Calculated properties

LaAu3Al4 (P4/mmm, No. 123) by r2SCAN meta-GGA => ΔH_f -0.70 eV/atom